We ran LAK on a tantalum substitutional on zirconium (next to 3 Bi, 3 Ga and 2 Zr) in Zr10Ga3Bi3 [P-62m] (10% Ta) and found that its DOS near EF (about ±0.4 eV) is 0.553 states/eV per atom.
When a neutral zinc vacancy in BeZnS2 [I-42d] (32-atom cell, from the pure elements) is calculated with MACE-MPA-0 (machine-learned potential), the formation energy is 3.3 eV.
We ran r²SCAN on the (100) surface plane of NbRhNi [Amm2] (5.8 Å film) and found that its DOS near EF (about ±0.2 eV) is 0.645 states/eV per atom.
When the (100) surface plane of WNi3 [I4/mmm] (5.3 Å film) is calculated with optB86b-vdW, the work function φ is 5.0 eV.
When the (11-20) surface of Ge6SiC [R3m] (3.8 Å film) is calculated with HISS, the computed Eg is 1.2 eV.
We ran HSEsol on the (110) surface of ZrTiPd2 [P4/mmm] (8.7 Å film) (remark: doubtful: it includes the strain energy of another functional's geometry) and found that its surface formation energy is 1.8 J m⁻².
We ran HSE on TiTaAl4 [Cmcm] and found that its computed Eg is 0.0 eV.
We ran GGA-PBEsol on Zr3Te [P4/mmm] and found that its C13 is 65.18 GPa, its C33 is 183.9 GPa, its C44 is 60.77 GPa, its ν_VRH is 0.282, its speed of sound (longitudinal, polycrystalline) is 4.887 km s⁻¹ and its aggregate shear-wave velocity VS is 2.693 km s⁻¹.
We ran r²SCAN on a tantalum substitutional on titanium in Ti8Co2PdSb4 [C2] (1 in 16) and found that its DOS near EF (about ±0.4 eV) is 0.844 states/eV per atom.
We ran r²SCAN on IrCu2Al4 [Cmmm] and found that its formation enthalpy is -0.5 eV per atom.
We ran r²SCAN+D4 on the (10-10) surface plane of MgZn2F6 [P-31m] (4.4 Å film) and found that its CBM depth below vacuum is 3.0 eV.
We ran r²SCAN on Ga2Al2NP3 [Pm] and found that its computed max. energy gap near EF is 1.033 eV and its computed gap between the highest occupied and lowest unoccupied levels is 1.033 eV.
When MgGaAs [C2] is calculated with LDA, the DOS near EF (about ±0.2 eV) is 0.028 states/eV per atom.
We ran HSE on Nb2W [I4/mmm] and found that its computed Eg is 0.0 eV.
When LaRh2NiGa4 [R-3m] is calculated with r²SCAN, the cell volume per atom is 17 A^3/atom.
We ran SCAN on GaB5P6 [P3m1] and found that its DOS near EF (about ±0.4 eV) is 0.072 states/eV per atom.